According to DFT (r2SCAN), YGd<sub>3</sub>C<sub>2</sub>Te<sub>2</sub> (P3m1) has a magnetization M of 0.88 μB per atom.
According to DFT (r2SCAN), CaCsAsO<sub>4</sub> (P2<sub>1</sub>/m) has an energy above the hull (EAH) of 1 meV/atom, an E<sub>coh</sub> of 4.68 eV per atom and a density ρ of 3.98 g/cc.
According to r2SCAN+U, IrCrGdO<sub>6</sub> (P-31c) has an EFG V<sub>zz</sub> (Gd) of -5.28 ×10²¹ V/m², an EFG asymmetry parameter η at the Gd site of 0.00, a modulus of the gadolinium nuclear quadrupole coupling e²Qq/h of 162 MHz, a highest NQR transition frequency for Gd of 81.0 MHz, an EFG V<sub>zz</sub> (Cr) of 0.47 ×10²¹ V/m² and an EFG asymmetry parameter η at the Cr site of 0.00.
At the r2SCAN+rVV10 level, OsRbOCl<sub>4</sub> (C2/m) shows a maximum integrated spin magnetization within an atomic sphere of 0.93 Bohr magnetons.